Computed values

crystal; space group; system; method; result
Cd1 Mg1 O2; Pmmn; -; MACE-MPA-0 (machine-learned potential); K0 132 GPa
B1 Ba2 Cl1 N2; R-3m; -; HSE; computed band gap 3.24 eV
Ge2 Ni2 Y1; I4/mmm; -; GGA-PBEsol; resistivity ρ at 300 K 22.6 uOhm cm
Sr2PbS4; P21/m; -; rev-vdW-DF2; electron band mass 0.38 m_0
Pb3 S2 Se4 Sn3; C2; (010) plane strained biaxially by +0.5%; GGA-PBEsol; softest optical mode frequency at q = 0 (negative if unstable) 21.46 cm⁻¹
Al1 Cu1 Sr2; R3m; -; PET-OMat-S (machine-learned potential); "elastic stiffness constant C44 8.65 GPa; VRH Poisson's ratio 0.323; vL (polycrystal) 3.462 km/s; transverse acoustic velocity vT in polycrystalline form 1.769 km/s; elastic Debye temperature θD 182.9 K"
AlIn3AsBi3; Pmm2; -; GGA-PBEsol; atomic volume 33.5 Å3/atom
H4 I3 N1 Sn1; R3; -; HSE; computed band gap 2.43 eV